Q: What does r2SCAN+rVV10 give for GaScZnO₄ in R3m?
A: The calculated band gap E_g is 2.9 eV.

Q: What does r2SCAN meta-GGA give for Li₈Sb₂O₁₀ in P1̄?
A: The volume per atom is 10 A^3/atom.

Q: What does r2SCAN meta-GGA give for AlNi₁₆Co₆Lu₆ in Fm3̄m?
A: The calculated band gap E_g is 0.0 eV.

Task: estimate the DFT (PBE) result for inverse perovskite LiSrH3 in Pm-3m.
Answer: formation energy from the elements -0.5 eV/atom